DFT results

RPBE predicts that 4-atom Co cluster on the Ag(111) surface (lowest-energy isomer identified, without surface reaction) (remark: the same calculation in r2SCAN+rVV10 missed its lab check) has a −E_form per atom of the adsorbed cluster, relative to isolated adatoms (positive = stable) of 0.81 eV, a dissociation energy for loss of one atom as an isolated adatom of 1.33 eV, an E/atom above the bulk metal of 1.67 eV, a per-atom atomisation energy of the adsorbed cluster into gas-phase atoms, leaving the clean slab of 2.68 eV and a reaction energy for dissociation into adsorbed fragments of 2 and 2 atoms of 1.86 eV. HSE06 hybrid DFT predicts that an N vacancy near the interface of Si3N4 on polar GaN surfaces (1.4 Å into the GaN from interface 1 (Ga-face (0001) GaN against Si3N4), site bonded to 4 Ga) (remark: one site in one model; this method missed its lab check) has a Franck–Condon (vertical) charge transition level, +1 → 0, above the GaN valence band edge of 3.62 eV, an E_relax after vertical transition (+1 → 0) of 0.60 eV, a Franck–Condon (vertical) charge transition level, 0 → +1, above the GaN valence band edge of 2.25 eV, an E_relax after vertical transition (0 → +1) of 0.77 eV and a mass-weighted displacement ΔQ between charge states +1 and 0 of 2.8 amu^½ Å. r2SCAN ΔSCF on r2SCAN+rVV10 geometries predicts that a C atom (bonded to 3 F and C; C-F 1.33 to 1.37 Å, C-C 1.50 Å) of intact adsorbed hexafluoroacetylacetone (enol) on clean (0001) surface of ruthenium (surface coverage 0.99 nm⁻²) (remark: its lab check passed, but had no case like this) has a C 1s core-electron binding energy (CEBE) from EF on a scale anchored to one measured line of 291.65 eV. r2SCAN+rVV10 gives the reaction Si-C + H2O → Si-OH + H-C of one molecule with one Si-C bond in OSG (SiCOH) with a Si-CH2-Si to Si-O-Si ratio of 1:3 (Si32C16O48H32 cell) (for one representative 1.86 Å Si–C bond, attacked Si coordinated by 3 O and 1 C, leaving C by 2 H and 2 Si, at 106°, 109° and 117° to the breaking bond) (remark: this method missed its lab check on reaction energies; the glass is a bond-switching model) a Gibbs energy of reaction ΔrG (25 °C, all partial pressures 1 bar) of 0.20 eV, a Gibbs energy of reaction ΔrG (400 °C, all partial pressures 1 bar) of 0.79 eV and a Gibbs energy of reaction ΔrG (900 °C, all partial pressures 1 bar) of 1.53 eV. DFT (PBEsol) gives the band of the Si-H stretch of SiH bonded to three Si (2 modes per cell) at the reacting site before the step Cl* + H* → HCl(g) (at two bonded surface atoms (Ge-Cl and Ge-H)) on Si(110) covered with hydrogen except at the reacting site (in-plane cell area of 1.3 nm²) an intensity-weighted mean harmonic frequency of 2109 1/cm. r2SCAN meta-GGA predicts that an In atom (bonded to 6 O; 3.02 Å from the defect) at interstitial H (charge -1; as a hydroxyl; nearest metals Zn at 2.3 Å, Ga at 2.4 Å, Zn at 2.7 Å, In at 2.8 Å and Ga at 2.8 Å) in a-In–Ga–Zn–O with cation ratio In:Ga:Zn = 3:1:2 (remark: such values missed their lab check, which had only other elements; a learned potential made the glass; it may ionize in a larger cell; metals trap two of the electrons, and in HSE06 such forms are almost never as stable as charge +1; includes a lasting rearrangement of the glass) has a ¹¹⁵In quadrupole coupling C_Q (eQV_zz/h) of -265 MHz and a η (EFG) of 0.44. LAK on r2SCAN geometries predicts that an In atom (bonded to 6 O; 3.77 Å from the defect) at an O vacancy holding one H (charge -1; as H on metal; the missing O was bonded to 1 Ga and 2 Zn; nearest metals Ga at 1.8 Å, Zn at 2.0 Å, Zn at 2.7 Å, Ga at 3.0 Å and Ga at 3.3 Å) in non-crystalline InGaZnO4 formed by cooling at 3 kelvin per picosecond (remark: such values missed their lab check, which had only other elements; a learned potential made the glass; metals trap two of the electrons, and in HSE06 such forms are almost never as stable as charge +1; includes a lasting rearrangement of the glass; the sign means little, as η is near 1) has a ¹¹⁵In quadrupole coupling C_Q (eQV_zz/h) of -119 MHz. rev-vdW-DF2//r2SCAN+rVV10 gives the reaction O-[C3H9Si]* + Mo(NMe2)4 → O-Mo(NMe2)3* + [C3H9Si]NMe2 (Mo(NMe2)4 = tetrakis(dimethylamido)molybdenum) at a full inhibitor layer of (dimethylamino)trimethylsilane (bound by SiMe3(NMe2) + H* → SiC3H9* + C2H7N; 2.7 per nm²), less one molecule per cell, on a-Al2O3 (7.2 OH/nm²) (A = 1.11 nm² per cell) (remark: not checked against measurements; an unconfirmed saddle; one patch of a glass that a learned potential made; the slab has a lower form) an apparent activation energy relative to the separated reactants of 1.32 eV and an activation energy Ea referenced to the adsorbed state of 2.09 eV. r2SCAN+rVV10 predicts that the reaction Si-O + H2O → Si-OH + H-O of one molecule with one Si-O bond in amorphous SiO2 with one OH group per six Si atoms (Si36O75H6 model) (initial adsorbate-free structure, one representative bond, r = 1.62 Å, attacked atom Si (neighbors O ×4), leaving atom O (neighbors Si ×2, bond angle 131°)) (remark: the glass is a bond-switching model) has a QTAIM charge of the attacked Si center of 3.27 e and a partial charge (Bader) on the leaving O of -1.63 e. r2SCAN+rVV10 gives vacancy-compensated Ba-doped Pca2₁ ZrO2, Ba on 3.12% of cation sites and vacancies on 1.56% of O sites ((001) film with εxx = εyy = -3% in the film plane, one quasirandom Zr31BaO63 supercell, monodomain, index 1 for the long axis, index 3 for the polarization direction relative to fluorite) (remark: not checked against measurements) a stiffness matrix element C11 of 440 GPa, a stiffness matrix element C22 of 345 GPa, a stiffness matrix element C33 of 384 GPa, a stiffness matrix element C23 of 144 GPa, a stiffness matrix element C13 of 137 GPa and a stiffness matrix element C12 of 200 GPa. PBE0-D3(BJ)/SMD//B3LYP-D4 predicts that HF-induced Si–C bond rupture in Si(OH)3-CH2SiH3 (a molecular model of SiC or SiCO) in aqueous media (2 additional explicit water molecules, 1 M etchant, dissociative pathway) (remark: this method missed its lab check) has a Gibbs free energy of activation ΔG‡ at 25 °C for the greatest climb from the reactants or any previously reached minimum of 153.3 kJ/mol and a lg(k/s⁻¹) per bond from Eyring theory at 25 °C and c(etchant) = 1 mol/L of -14.1. DD-RSH-CAM gives P on O's site in cubic Y2O3 (Ia-3) (remark: the host's gap may be too wide; this method missed its lab check) an ε(+/-) − Ev of 4.53 eV and an Ec − ε(+/-) of 2.55 eV. RPBE on rescaled PBEsol geometries predicts that cleavage fracture on a (110) plane decorated with Sb_Fe substitutional defects in Fe (Im-3m, cubic) (Sb coverage 4.55 atoms nm⁻² or 1 per 4 primitive 1×1 cells, no net cell charge, cleavage through a 1.97 Å interlayer gap) (remark: not checked against measurements) has an energy per unit cross-sectional area to cleave into two relaxed surfaces of 2.83 J m-2. optB88-vdW//r2SCAN+rVV10 gives the reaction Ru(EtCp)* + H2 → RuH(EtCp)* + H* (with that H on an atom that held the fragment) on amorphous WO3 with 4.1 OH per nm² (a model of tungsten's native oxide), carrying the product of O-H* + Ru(EtCp)2 → O-Ru(EtCp)* + EtCpH (A = 1.46 nm² per cell) (remark: not checked against measurements; may be too low, as electrons probably enter the slab's coarsely sampled conduction band; one patch of a glass that a learned potential made) an activation energy Ea referenced to the adsorbed state of 1.27 eV, an apparent activation energy relative to the separated reactants of 0.93 eV and a final-state energy with products adsorbed, relative to reactants at infinite separation of 0.36 eV. ωB97M-V/SMD//B3LYP-D4 with 12 explicit outer waters gives the aqueous half-reaction [Mn(OH)3(H2O)3] + H⁺ + e⁻ ⇌ [Mn(OH)2(H2O)4] (remark: the method's mean absolute error on like measurements is 0.19 V) a standard electrode potential vs SHE of 0.87 V. transition-state theory on r2SCAN+rVV10 with RPBE's prefactor predicts that a single Cu adatom on Ag-substituted Co(0001) (Ag in 1/4 of the top layer) (remark: not checked against measurements; the added element's arrangement is assumed) has a surface-diffusion hop rate per path, lowest-barrier direction, 25 °C of 84000 s⁻¹, a surface-diffusion hop rate per path, lowest-barrier direction, 100 °C of 2.6e+06 s⁻¹, a surface-diffusion hop rate per path, lowest-barrier direction, 250 °C of 1.3e+08 s⁻¹ and a surface-diffusion hop rate per path, lowest-barrier direction, 400 °C of 1.1e+09 s⁻¹. r2SCAN ΔSCF on r2SCAN+rVV10 geometries predicts that a C atom (in a molecule with no bond to the surface; bonded to H and 2 N; C-N 1.33 Å) of intact adsorbed 1,2,4-triazole on a-SiO2 (4.1 OH/nm²) (surface coverage 0.69 nm⁻²) (remark: its lab check passed, but had no case like this; one small patch, and a learned potential made the glass; the surface is metastable, as it has a lower form) has a C 1s BE (vs. E_vac of the adsorbate-free surface, one-point calibration to experiment) of 292.88 eV. PBEsol ΔSCF on r2SCAN geometries predicts that Al on Ga's site next to interstitial F in wurtzite GaN (P63mc) (charge +1, atom: F with 1 N at 1.54 Å and 1 Al at 1.79 Å, part of the defect) (remark: such values missed their lab check, which had only other elements; less sure, as charge may have moved towards the hole) has a F 1s BE shift referenced to the fluorine-on-nitrogen defect with charge +2 of 0.09 eV. HISS gives a-In-Ga-Zn-O (In:Ga:Zn = 2:2:1) containing an H_i defect (averaged across sites) (remark: a learned potential made the glass; not checked against measurements; some of its traps are shallow in r2SCAN, and may ionise in a larger cell) an Ec − ε(+/-) of -0.38 eV and a CTL (+1/-1) depth from the CBM, including any downhill hop at each charge of -0.38 eV. r2SCAN with HSE06 band edges gives the B_i defect in cubic O3Sc2 (Ia-3, cubic) (remark: a lower state may be missing) an E_ZPL (hole capture, initial charge +1) of 3.72 eV, an E_rel (h⁺ capture at q = +1) of 2.00 eV, a mean energy of the phonons coupled to hole capture by a centre of charge +1 of 64 meV, a classical activation barrier to radiationless hole capture at a centre of charge +1 of 0.37 eV and an emission bandwidth at 300 K for hole capture by a center of charge +1 of 0.92 eV. scalar-relativistic MP2 gives an isolated neutral N–K atom pair (lowest electronic state found, relative to the separated-atom limit) (remark: not checked against measurements) an E_int at R = 0.8 Å of 72.29 eV, an E_int at R = 0.9 Å of 41.62 eV, an E_int at R = 1 Å of 24.50 eV, an E_int at R = 1.1 Å of 14.95 eV, an E_int at R = 1.2 Å of 9.570 eV and an E_int at R = 1.3 Å of 6.462 eV. optB88-vdW//rev-vdW-DF2 gives the reaction Ir(acac)(CO)2* + O* → Ir(CH3C(O)CC(CH3)O)(CO)2* + OH* on Ir(211) (acac: acetylacetonate) (remark: the same calculation in rev-vdW-DF2 missed its lab check) an ETS − EIS, with the reactants adsorbed separately as the initial state of 2.28 eV. LAK on r2SCAN geometries gives 4H-SiC (space group P6₃mc) in which N replaces 2.08% of the C atoms (1.0×10²¹ cm⁻³) (periodic neutral impurity centers of 3m symmetry, pseudo-cubic site with a first shell of 4 Si, pristine r2SCAN lattice vectors, non-SOC calculation) (remark: the same calculation in HSE06 missed its lab check; another form is close in energy, and other methods may prefer it) an electron effective mass from the plasma frequency (undoped host, rigid bands, same n) of 0.443 mₑ and a bare plasma energy for the same number of electrons in the rigid bands of the undoped host of 1.77 eV. DFT-LDA gives scandium and tantalum co-doped Hf0.5Zr0.5O2, monoclinic P21/c polymorph, 3.12% and 3.12% of cation sites respectively (0 GPa, Hf15Zr15ScTaO64 quasirandom supercell, single configuration) (remark: not checked against measurements) a shortest lattice parameter of the pseudocubic cell of 5.060 Å, a pseudocubic lattice parameter bpc, with apc ≤ bpc ≤ cpc of 5.154 Å and a longest pseudocubic lattice constant of 5.221 Å. B3LYP-D4/C-PCM gives the third transition state in the aqueous cleavage of the Si-O bond of Si(OSiH3)3-OH (a cluster model of SiO2) by HF with H3PO4 (3 further explicit waters, etchant at 1 mol/L, its parts already together, associative path; at this point: 2 H transfers) a d(Si–O) for the bond to the leaving group of 1.683 Å and an abs(ν_imag) of 226 1/cm. RPBE//r2SCAN+rVV10 gives the removal of one surface atom as Al(g) on initially unpassivated aluminum (110) surface with oxygen adsorbed to an areal density of 17.8 atoms/nm² (surface area of 0.90 nm² per cell) (remark: not checked against measurements; a rebuilt layer, which a real surface needn't reach; an upper bound) an E_rem, lowest value among the sites found, any ligands sourced from the surface of 3.42 eV. one-shot HSE06 on r2SCAN+rVV10 orbitals and geometries gives a free-standing (110) film of 8 cation layers cut from polar orthorhombic (Pca21) HfO2 (polar axis c, with 3 NH3 taken up on each face per 36 Å² cell) (remark: this method missed its lab check; some molecules are loosely bound and turn easily; sensitive to the arrangement of H; the k-mesh can miss a band edge) a depth of the bulk valence band maximum below the average of the two surface vacuum levels of 6.19 eV. ωB97M-V//ωB97X-D3(BJ) gives the reaction BH(AsH3)(g) + e⁻ → BH(g) + AsH3⁺(g) + 2e⁻ (remark: not checked against measurements; a ground state's spin is unsure; a species has a lower, rearranged form; the neutral has a lower form) a thermochemical threshold at 0 K of 9.88 eV. transition-state theory on optB88-vdW//r2SCAN+rVV10 (no better than guessing on published processes) gives the initial uptake of HfCl4 after the inhibitor pyridine (100 Pa; a layer with a one-molecule gap in each cell wherever it stays) on bare Cu(111) versus amorphous Ta2O5 with 4.7 OH per nm² (precursor at 10 Pa) (remark: r2SCAN+rVV10 missed its lab check on sticking probabilities; first steps on ideal surfaces, not a film's selectivity; one patch of a glass that a learned potential made; the limits are for a further step that takes 1 s or no time; the slab has a lower form; this approach missed its lab check on selectivity; uptake on Cu(111) is rough; uptake on Ta2O5 may be too high) a lower bound on log10 of the ratio of uptake rates, Cu(111) to Ta2O5, at 150 °C of -8.1, a lower bound on log10 of the ratio of uptake rates, Cu(111) to Ta2O5, at 250 °C of -9.6, a lower bound on log10 of the ratio of uptake rates, Cu(111) to Ta2O5, at 350 °C of -10.6, an upper bound of log_10(r_Cu(111)/r_Ta2O5), r = uptake rate, at 150 °C of 0.0, an upper bound of log_10(r_Cu(111)/r_Ta2O5), r = uptake rate, at 250 °C of 0.0 and an upper bound of log_10(r_Cu(111)/r_Ta2O5), r = uptake rate, at 350 °C of 0.0. r2SCAN ΔSCF on r2SCAN+rVV10 geometries predicts that a Zn atom (in CH3Zn; bonded to C, and to 2 Ni and Al of the surface) of reacted ZnMe2 (split into CH3Zn (on Al and Ni) and CH3 (on Al and Ni)) on bare, unpassivated (110) NiAl (surface coverage 1.08 nm⁻²) (remark: not checked against measurements; other products may be lower) has a core-level Zn 2p3/2 binding-energy shift (relative to Zn bonded to 2 C in gaseous ZnMe2, after adding the adsorbate-free surface's work function) of -2.57 eV, an initial-state part of the Zn 2p3/2 shift (relative to Zn bonded to 2 C in gaseous ZnMe2, after adding the adsorbate-free surface's work function) of 0.65 eV and a final-state (screening) part of the Zn 2p3/2 shift (relative to Zn bonded to 2 C in gaseous ZnMe2, after adding the adsorbate-free surface's work function) of -3.22 eV. ωB97M-V/C-PCM//B3LYP-D4 gives the aqueous cleavage of the Si-N bond of SiF3-NHSiH3 (a cluster model of silicon nitride) by HF with acetic acid (3 further explicit waters, etchant at 1 mol/L, its parts already together, associative path) (remark: this method missed its lab check) a ΔG(INT3, adduct) vs. separated reactants at 25 °C of -46.6 kJ/mol, a free-energy change at 25 °C on going from the separated reactants to the fourth transition state (in which Si–N breaks and H is transferred) of 0.1 kJ/mol and a Gibbs free energy of the product complex relative to the separated reactants at 25 °C of -59.3 kJ/mol. LC-ωPBE-D3(BJ)/SMD//B3LYP-D4 with no outer waters predicts that the aqueous conversion of [Pb(NH2OH)(H2O)5]²⁺ (distorted pentagonal pyramidal, singlet, ligand bound by 1 O on N, protonated at amine N) to [Pb(NH2OH)(H2O)3]²⁺ (seesaw, singlet, ligand bound by 1 O on N, protonated at amine N) (balanced by liquid water; ligand, in any protonation state: hydroxylamine) (remark: not checked against measurements) has a standard Gibbs energy change (ΔG°, 25 °C) of -18.0 kJ/mol.